Simulation summary

Task: estimate the TASK on r2SCAN geometries result for BAs (F-43m) with Ge on 1.56% of the As sites (5.7×10²⁰ cm⁻³) (periodic array of neutral dopants, at the undoped r2SCAN lattice, no spin-orbit coupling) (remark: not checked against measurements).
Answer: Fermi velocity relative to that of the undoped band, corrected for supercell zone folding 0.98, Bloch character of the unfolded band at the Fermi energy 94 %, contribution of germanium orbitals to the band on the Fermi surface (FS) 3.3 % and contribution of the replaced host atom to the band at the Fermi surface before doping 0.9 %

Task: estimate the DLPNO-CCSD(T)/CBS//B3LYP-D4 plus ωB97M-V/SMD solvation result for OH⁻ attack on the Si-Si bond of Si(NH₂)₃-SiH₃ in water (cluster model of silicon-rich silicon nitride) (3 additional explicit water molecules, 1 M etchant, associative mechanism) (remark: this method missed its lab check; the change with temperature is unreliable).
Answer: log10(k_Eyring/s⁻¹) per bond at 80 °C with 1 mol/L etchant 1.8